First-principles data

Q: What does r²SCAN+rVV10 give for the (0001) PdTe₃ surface (space group P-3m1, #164)?
A: The surface energy is 0.4 J/m2.

Q: What does RPBE give for the (01-12) LaTh₂SbTe₂ surface (space group P-3m1, #164)?
A: The hydrogen adsorption energy calculated with the RPBE functional is -0.03 eV.

Task: estimate the RPBE against the same mixture relaxed again result for Ir₂PtGe₇ (space group I4/mmm, #139) (compare: mixture).
Answer: RPBE energy relative to the mixture of competing phases 37 meV atom⁻¹

Task: estimate the the study of a defect (r²SCAN+rVV10, against HSE06's band edges) result for interstitial H in PdS2 (space group C2/c).
Answer: defect formation energy at mid-gap under the most favorable growth conditions 1.05 eV

Q: What does r²SCAN+rVV10 give for a neutral vacant Te site in Sr₂MgCdSb₂Te (space group R3m, #160) (in the tellurium-rich limit)?
A: The defect formation energy is 4.6 eV.

Q: What does HSE06 hybrid DFT give for LaRhO₃ (space group R-3c, #167) (nonmagnetic calculation)?
A: The theoretical direct band gap is 2.27 eV and the crystal density is 7.87 g cm⁻³.
In the lab, LaRhO3 (Pnma) shows a band gap of 1.35 eV. In the lab, LaRhO3 (perovskite, Pnma) shows a density of 7.866 g/cm³ (from unit-cell volume).

Task: estimate the HSE06 hybrid DFT result for AcWN3 (space group R3c).
Answer: magnetic moment 0.0 μ_B/atom

Task: estimate the r²SCAN+rVV10 result for the (0001) surface of Ba2As (space group P-3m1).
Answer: work function 2.8 eV